Computed values

According to AM05, NiAu₄Cu₅(110) surface [P4/mmm] (film thickness 6.2 Å) has a work function of 4.9 eV.
According to r2SCAN, NpCu₂Ge₂(100) surface [I4/mmm] (film thickness 6.0 Å) has a work function of 4.1 eV.
At the HSE06 level, PdCu₄Zn₅(110) surface [P4/mmm] (film thickness 6.3 Å) (remark: doubtful: the cells may differ in a second way, such as a distortion that only some of them made, so their differences needn't come from the stated change) shows a work function of 4.6 eV.
At the PBEsol level, As_{S} (next to 1 Mn and 2 Ni) in a sheet of MnNiS₄ (1/24 substitution) (remark: doubtful) shows a work function of 5.6 eV.
According to MVS, PdAg₈(110) surface [I4/mmm] (film thickness 12.1 Å) has a work function of 4.1 eV.
According to PBEsol, a (101̄0) slab of Ti₆Bi₂P (around 12 Å in thickness, indices relative to the ordered structure's axes, outermost Ti exchanged for Sc) has a work function of 3.6 eV.
At the HSE06 level, the (101) surface of CuSn4 [P4/nbm] (4.3 Å film) shows a work function of 4.4 eV.
At the r2SCAN level, the (100) surface of Y2Ge5 [Pmmn] (5.8 Å film) shows a work function of 3.9 eV.
According to LDA, Pt₃Ga(101) surface [I4/mcm] (film thickness 11.2 Å) has a work function of 5.5 eV.
At the TM level, a (0001) slab of Ag₃Cu (approx. thickness 9 Å, Zn instead of the outermost Ag) shows a work function of 4.5 eV.
According to MS0, a (100) film of TaV5C4 (about 12 Å thick (on the ordered crystal's own axes)) has a work function of 4.4 eV.
At the PBEsol level, a (010) slab of Pd₃Te₂ (approx. thickness 11 Å, Se instead of the outermost Te) shows a work function of 4.8 eV.
At the HSE06 level, a (001) slab of SrMgZn (around 8 Å in thickness, indices relative to the ordered structure's axes, outermost Sr exchanged for Eu) shows a work function of 2.3 eV.
At the r2SCAN level, Sc₂N(112̄0) surface [R3̄m] (film thickness 9.6 Å) shows a work function of 3.2 eV.
At the PBEsol level, Y₃AuZn₂(112̄0) surface [P3̄m1] (film thickness 10.0 Å) shows a work function of 3.5 eV.
At the PBEsol level, IrAl₂(001) surface [Cmcm] (film thickness 12.4 Å) shows a work function of 4.3 eV.
According to HSE06, PtNiSb₄(110) surface [P2/m] (film thickness 9.5 Å) has a work function of 4.7 eV.
According to vdW-DF-cx, RhPt(110) surface [I4₁/amd] (film thickness 9.5 Å) has a work function of 5.2 eV.
According to r2SCAN+SOC, Pt₂Cu₁₃(001) surface [P1̄] (film thickness 10.9 Å) has a work function of 4.7 eV.
At the HSE06 level, TiMo₁₁(010) surface [Cmmm] (film thickness 6.6 Å) shows a work function of 4.8 eV.
According to PBEsol, an isolated sheet of Zr₆S₃Se₈Cl (near configuration) (remark: doubtful) has a work function of 5.0 eV.
At the r2SCAN level, Sn_{Hf} (12-fold site) in a sheet of HfSTe (1/12 substitution) (remark: doubtful) shows a work function of 5.1 eV.
At the HISS level, the (10-11) surface of Ta3Nb4Co6 [R-3m] (8.4 Å film) shows a work function of 4.2 eV.
According to PBEsol, the (101) surface of Mn8Co [I4/mmm] (6.2 Å film) (remark: doubtful) has a work function of 4.3 eV.
According to PBEsol, the (110) surface of Hf4CuZn3 [P4/mmm] (6.8 Å film) has a work function of 4.3 eV.
At the r2SCAN level, Hf₄TiZn₅(101) surface [P4/mmm] (film thickness 9.5 Å) shows a work function of 4.0 eV.
At the HSE06 level, the (110) surface of Fe3Co2 [P4/mmm] (7.9 Å film) shows a work function of 4.7 eV.
At the r2SCAN level, LaTaGe(100) surface [P4/nmm] (film thickness 6.1 Å) shows a work function of 3.3 eV.
At the HSE06 level, the (10-10) surface of MgScGa [P63/mmc] (16.4 Å film) shows a work function of 3.9 eV.
According to WC, YCoAl₂(001) surface [Cmcm] (film thickness 7.0 Å) has a work function of 3.8 eV.
At the r2SCAN+rVV10 level, W₂RuNi₂Si₄(112̄0) surface [P3m1] (film thickness 5.9 Å) shows a work function of 4.7 eV.
According to r2SCAN, MgTi₅N₆(010) surface [C2/m] (film thickness 4.5 Å) has a work function of 3.5 eV.